Simulation summary

- SrMgF₄ [Cmc2₁]: r2SCAN (remark: signs depend on the cell's orientation) e15 0.08 C/m², e24 1.25 C/m², e31 0.05 C/m², e32 -0.05 C/m², e33 -0.39 C/m²
- Bi3SbS6 [P21/m], holes: HSE06 + SOC Seebeck coefficient at 300 K and a carrier concentration of 1e+18 cm⁻³ 603 μV/K, Seebeck coefficient at 300 K and a carrier concentration of 1e+19 cm⁻³ 405 μV/K, Seebeck coefficient at 300 K and a carrier concentration of 1e+20 cm⁻³ 216 μV/K, Seebeck coefficient at 300 K and a carrier concentration of 1e+21 cm⁻³ 70 μV/K
- La₃YO₆ [Ia3̄], yttrium 3d5/2 core state: HSE06 binding energy below the valence band edge 153.41 eV
- ordered In₁.₅Ga₀.₅O₃ [Cmc2₁], n-type conduction: HSE06 + SOC peak thermoelectric power factor per relaxation time at 300 K 1.9 ×10¹⁰ W/(m K² s), peak thermoelectric power factor per relaxation time at 600 K 5.3 ×10¹⁰ W/(m K² s), peak thermoelectric power factor per relaxation time at 900 K 9.5 ×10¹⁰ W/(m K² s)